Simulation summary

formula, symmetry, case, method, remark, result, experiment
cubic Mg₂GeO₄, Fd3̄m, +2% equibiaxial strain in (110), AM05, -, calculated VBM–CBM gap 2.92 eV, "Mg2GeO4 (spinel, Fd-3m): optical gap 5.1 eV (film, spectroscopic ellipsometry)"
α-PbO, -, -1% equibiaxial strain in (001), rev-vdW-DF2, without LO-TO splitting, highest optical phonon frequency at Γ 411 cm⁻¹, -
cubic Sn₄Se₃S, Pm3̄m, in the unit cell of Pb₄Se₃S, optB88-vdW, -, compression modulus 40 GPa, -
tetragonal Rb₂Mn₆O₇, P4₂/mnm, -, PBE+U, -, "calculated gap between occupied and unoccupied bands at the sampled k-points (may overestimate the band gap, reported as 0 below 0.1 eV) 0.71 eV", -